Computed values

- A15 Nb3Au, +4.5% strain applied along the [110] axis: PET-OMAD-S (machine-learned potential) energy relative to the unstrained cell 13.22 meV/atom, uniaxial stress, positive in tension 5.655 GPa
- Al4 Cu1 Ni3 [P4/mmm, No. 123], -1.5% strain applied along the [001] axis: EAM (force field) energy relative to the unstrained cell 0.063 meV/atom, uniaxial stress, positive in tension -0.179 GPa
- ordered CdSe0.5Te0.5 [P3m1, No. 156], +1.6% isotropic strain within the (0001) plane: PBE+D3(BJ) energy relative to the unstrained cell 3.502 meV/atom, mean in-plane stress, positive in tension 1.096 GPa
- ordered PbZr0.5Ti0.5O3 [Pmm2, No. 25], +2% isotropic strain within the (010) plane: PET-OMAD-S+D3(BJ) (machine-learned potential) energy relative to the unstrained cell 6.697 meV/atom, mean in-plane stress, positive in tension 3.849 GPa
- Ti [P6/mmm], +1.6% biaxial strain in the (11-20) plane, other dimensions held: GFN1-xTB (tight binding) energy relative to the unstrained cell 10.41 meV/atom, mean in-plane stress, positive in tension 4.734 GPa
- L12 FeNi3 [Pm-3m], +2% biaxial strain in the (001) plane: EAM (force field) energy relative to the unstrained cell 7.534 meV/atom, mean in-plane stress, positive in tension 5.041 GPa
- CuTe2Cl, sheet, +3.6% biaxial strain in its plane: PET-MAD-S 1.6+D3(BJ) (machine-learned potential) energy relative to the unstrained cell 10.12 meV/atom, mean in-plane stress, positive in tension 0.830 N/m
- Au2 In1 [Amm2, No. 38], ε_biax = +3% in the (001) plane, all other strains zero: GGA-PBE (remark: doubtful) energy relative to the unstrained cell 21.38 meV/atom
- Au2CuSn3 [C2/m], +0.5% biaxial strain in the (001) plane: PET-MAD-S 1.6 (machine-learned potential) energy relative to the unstrained cell 0.336 meV/atom, mean in-plane stress, positive in tension 0.507 GPa
- SnCSi6 [P-42m], -0.5% biaxial strain in the (001) plane: GGA-PBEsol energy relative to the unstrained cell 0.489 meV/atom, mean in-plane stress, positive in tension -0.796 GPa
- B1 Ba2 Cl17 Zr6 [I4/m, No. 87], -1.2% isotropic strain within the (110) plane: PET-MAD-S 1.6 (machine-learned potential) energy relative to the unstrained cell 1.531 meV/atom, mean in-plane stress, positive in tension -0.746 GPa
- CuPt-ordered In0.5Ga0.5As [R3m, No. 160], -0.5% isotropic strain within the (0001) plane: GGA-PBE energy relative to the unstrained cell 0.516 meV/atom, mean in-plane stress, positive in tension -0.574 GPa
- Ba1 La1 Mn2 Sb4 [I4mm, No. 107], +1.2% isotropic strain within the (110) plane: SevenNet-0 (machine-learned potential) energy relative to the unstrained cell 1.639 meV/atom, mean in-plane stress, positive in tension 0.750 GPa
- Al1 Ga2 N3 [P3m1, No. 156], +2.4% strain applied along the [0001] axis: revPBE energy relative to the unstrained cell 7.177 meV/atom, uniaxial stress, positive in tension 8.140 GPa
- ordered In0.75Al0.25As [R3m, No. 160], -1.5% isotropic strain within the (0001) plane: GGA-PBE energy relative to the unstrained cell 4.586 meV/atom, mean in-plane stress, positive in tension -1.780 GPa
- ordered Ge2.5Si0.5N4 [F-43m, No. 216], +4.5% uniaxial deformation along [111], cell otherwise fixed: PET-OMat-S (machine-learned potential) energy relative to the unstrained cell 30.59 meV/atom, uniaxial stress, positive in tension 20.94 GPa